Simulation summary

[r2SCAN on HSE06 geometries] quartz (SiO2) in P3_221, No. 154, Vac_O-Hf_Si complex, charge +1, spin 1/2, about C1 symmetry, nucleus: O with 2 Si at 1.58 to 1.64 Å, 1.58 Å from the atom with the most spin (remark: this charge is never the stable one; in a test radical the isotropic part was over 25% off the all-electron value): isotropic ¹⁷O HFCC = -38.2 MHz, ¹⁷O dipolar hyperfine coupling T (A∥ = a_iso + 2T) = -12.5 MHz